Calculated properties

compound  space group  system  method  remark  result  measured
copper(I) nitrate (CuNO3)  R-3c  -  MS0  -  average volume per atom 10.0 Å³ per atom  -
Pb4ZnSSe4  R3m  -  DFT-PBEsol  -  hole effective mass (harmonic mean over directions) 0.575 m_e  -
NiTa  P4/nmm  -  DFT-r2SCAN  without LO-TO splitting  highest optical phonon frequency at Γ 226 cm-1  -
B3 aluminum arsenide  -  ε_biax = +2% in the (111) plane  DFT-r2SCAN  -  total (electronic + ionic) dielectric constant 10.5  unstrained AlAs (zincblende, F-43m): static permittivity = 10.1 (300 K)
MoVB4  P6/mmm  -  PET-MAD-S 1.6 (machine-learned potential)  -  G_H 175.2 GPa; Young's modulus (Voigt–Reuss–Hill average) 415.0 GPa; elastic constant C11 506.4 GPa; elastic constant C12 125.6 GPa; elastic constant C13 97.61 GPa; elastic constant C33 351.6 GPa  -
TiNb2RuN2  Imm2  -  DFT-r2SCAN  -  λ 0.416; electron mean free path at 300 K 3.444 nm  -
TaNO  C2/m  +2.4% biaxial strain in the (100) plane  DFT-r2SCAN  -  first-shell N bond distance (max.) 2.279 angstrom; perpendicular strain ε_⊥ along the (100) normal -2.391 %  -
S3SeWZr  P3m1  -  DFT-HSE06  -  calculated band gap 0.00 eV  -